Calculated properties

## vacancy-ordered double perovskite rubidium hafnium chloride [#225], Ta dopant on a Hf site, 1 in 4
BLYP results
total spin moment ms of the cell: 1 μB
maximum local spin moment: 0.760 μB